gas-phase reaction CrI3 → CrI2 + I; a collision-limit estimate on r²SCAN-D4//PBE0-D3(BJ) (remark: not checked against measurements); log10 of an upper bound on the high-pressure rate constant in s⁻¹ (200 °C): -3.7; log10 of an upper bound on the high-pressure rate constant in s⁻¹ (300 °C): -0.1; log10 of an upper bound on the high-pressure rate constant in s⁻¹ (400 °C): 2.4
gas-phase reaction TeI2 → TeI + I; a collision-limit estimate on r²SCAN-D4//PBE0-D3(BJ) (remark: not checked against measurements; spin-orbit coupling is treated only roughly); log10 of an upper bound on the high-pressure rate constant in s⁻¹ (200 °C): -0.6; log10 of an upper bound on the high-pressure rate constant in s⁻¹ (300 °C): 2.2; log10 of an upper bound on the high-pressure rate constant in s⁻¹ (400 °C): 4.2
gas-phase reaction CH2I2 → CHI2 + H; a collision-limit estimate on CCSD(T)//PBE0-D3(BJ) (remark: not checked against measurements); log10 of an upper bound on the high-pressure rate constant in s⁻¹ (200 °C): -27.4; log10 of an upper bound on the high-pressure rate constant in s⁻¹ (300 °C): -19.6; log10 of an upper bound on the high-pressure rate constant in s⁻¹ (400 °C): -14.1
gas-phase reaction ZnMe(NC4H8) → ZnMe + NC4H8, NC4H8: pyrrolidino; a collision-limit estimate on ωB97M-V//PBE0-D3(BJ) (remark: not checked against measurements); log10 of an upper bound on the high-pressure rate constant in s⁻¹ (200 °C): -13.0; log10 of an upper bound on the high-pressure rate constant in s⁻¹ (300 °C): -7.5; log10 of an upper bound on the high-pressure rate constant in s⁻¹ (400 °C): -3.6
the gas-phase reaction InHI2 → InHI + I; a collision-limit estimate on ωB97M-V//PBE0-D3(BJ) (remark: not checked against measurements); log10 of an upper bound on the high-pressure rate constant in s⁻¹ (200 °C): -12.5; log10 of an upper bound on the high-pressure rate constant in s⁻¹ (300 °C): -7.4; log10 of an upper bound on the high-pressure rate constant in s⁻¹ (400 °C): -3.8
gas-phase reaction PMe2Ph → PMe2 + Ph; a collision-limit estimate on ωB97M(2)//PBE0-D3(BJ) (remark: not checked against measurements); log10 of an upper bound on the high-pressure rate constant in s⁻¹ (200 °C): -20.5; log10 of an upper bound on the high-pressure rate constant in s⁻¹ (300 °C): -13.5; log10 of an upper bound on the high-pressure rate constant in s⁻¹ (400 °C): -8.7
the gas-phase reaction Zr(NMe2)3(O2CH) → Zr(NMe2)3 + O2CH; a collision-limit estimate on ωB97M-V//PBE0-D3(BJ) (remark: not checked against measurements; the functionals disagree widely); log10 of an upper bound on the high-pressure rate constant in s⁻¹ (200 °C): -42.5; log10 of an upper bound on the high-pressure rate constant in s⁻¹ (300 °C): -31.8; log10 of an upper bound on the high-pressure rate constant in s⁻¹ (400 °C): -24.2
gas-phase reaction BH2(OSiMe3) → BH2 + OSiMe3; a collision-limit estimate on ωB97M-V//PBE0-D3(BJ) (remark: not checked against measurements); log10 of an upper bound on the high-pressure rate constant in s⁻¹ (200 °C): -52.1; log10 of an upper bound on the high-pressure rate constant in s⁻¹ (300 °C): -39.7; log10 of an upper bound on the high-pressure rate constant in s⁻¹ (400 °C): -31.1